Computed values

Q: What does r2SCAN give for MgF2 (P42/mnm) (rutile-type structure, in shear on (010) along [001], other stresses relaxed)?
A: The length of the most stretched Mg–F bond at 0% shear strain is 1.975 angstrom, the length of the most stretched Mg–F bond at 1.4% shear strain is 1.975 angstrom, the length of the most stretched Mg–F bond at 3.5% shear strain is 1.976 angstrom, the length of the most stretched Mg–F bond at 7% shear strain is 1.980 angstrom, the length of the most stretched Mg–F bond at 10.5% shear strain is 1.986 angstrom and the length of the most stretched Mg–F bond at 14% shear strain is 1.994 angstrom.